PBEsol (partly with r2SCAN force constants) + T-matrix and Boltzmann transport gives a Cu-on-C substitution in zincblende silicon carbide (charge state +3, Cu relaxed off-center, resembling an interstitial–vacancy pair, free-carrier scattering neglected) (remark: the same calculation in r2SCAN missed its lab check on dopants that give free carriers; the defect's scattering is probably a little low; may not be converged in the phonon mesh; from a small supercell, whose images affect the defect strongly) a defect concentration for a 10% reduction in lattice thermal conductivity at 300 K of 1.5e+18 cm⁻³ and a defect concentration for a 50% reduction in lattice thermal conductivity at 300 K of 3.1e+19 cm⁻³.